First-principles data

compound; space group; system; theory; result
AlCuAgSc; F-43m, cubic; -; GGA-PBEsol; "density of states within about 0.2 eV of the Fermi level 0.397 states/eV per atom; mean Fermi velocity 5.741 10⁵ m/s; shear modulus (Hill average) 38.06 GPa; Young's modulus (Hill average) 102.6 GPa; elastic constant C11 138.8 GPa; elastic constant C12 99.10 GPa"
PbC₂O₄; C2/c, monoclinic; +1.6% biaxial strain in the (010) plane, other dimensions held; r2SCAN+rVV10; "mean distance to the nearest neighbour 1.427 Å; shortest distance from O to its first shell of neighbours 1.255 Å; longest distance from O to its first shell of neighbours 1.270 Å"